HfO2 covered by largely disordered PtSc | r²SCAN (remark: a learned potential made the glass) | vacuum work function of the separated metal slab 3.206 eV | unrelaxed work of separation 4.202 J/m²
Ru (0001) on N-terminated MoN (11−20) | r2SCAN+rVV10 | work of separation 3.29 J/m² | effective work of adhesion min(W_sep, 2γ_metal) 3.29 J/m² | θc 89 ° | metal–substrate distance 0.86 Å
Al2O3 covered by crystalline Nb3TiN4, interfacial oxygen 2 nm⁻² | r2SCAN with HSE06 band edges (remark: a learned potential made the glass; doubtful) | Schottky barrier height for holes 3.617 eV
orthorhombic MoO3 (100) covered by L12 Ni3Si (100) | r2SCAN+rVV10 | closest atomic contact across the interface 1.86 Å | interface dipole (ID) -1.49 eV